Simulation summary

Au5Ag6Cu (space group Immm, no. 71), (0 0 1) surface plane, 6.0 Å film
functional: EAM (force field)
specific surface energy: 1.1 J m-2

BaZnGa (space group P63/mmc), (11-20) surface, 10.9 Å film
functional: r2SCAN+SOC
specific surface energy: 0.7 J m-2